DFT results

At the kinetic Monte Carlo on the mean of r2SCAN and BEEF-vdW level, chemisorbed oxygen on Mo(110) dosed at 200 K with 30 L of O2 shows an oxygen coverage θO of 0.98 ML.
At the kinetic Monte Carlo on r2SCAN (VASP) level, oxygen on Ru(0001), after 3 L of O2 at 350 K shows an oxygen coverage θO of 0.09 ML.
At the kinetic Monte Carlo on BEEF-vdW (VASP) level, oxygen on Rh(111), after 4.9 L of O2 at 450 K shows an oxygen coverage θO of 0.35 ML.
At the kinetic Monte Carlo on BEEF-vdW (VASP, hop ceiling: 0.1, runs: 64) level, O adsorbed on monolayer Mo on W(110) after exposure to 1.38 L of O2 at 300 K shows an oxygen coverage θO of 0.35 ML.
At the kinetic Monte Carlo on the mean of r2SCAN and BEEF-vdW level, chemisorbed oxygen on Co(0001) dosed at 200 K with 30 L of O2 (remark: a bulk oxide is more stable) shows an oxygen coverage θO of 0.36 ML.
According to kinetic Monte Carlo on the mean of r2SCAN and BEEF-vdW, chemisorbed oxygen on Pt(111) dosed at 450 K with 1000 L of O2 (remark: a saddle wasn't confirmed) has an oxygen coverage θO of 0.09 ML.
According to kinetic Monte Carlo on BEEF-vdW (VASP), oxygen on a monolayer of Rh on Pt(111), after 1000 L of O2 at 400 K has an oxygen coverage θO of 0.76 ML.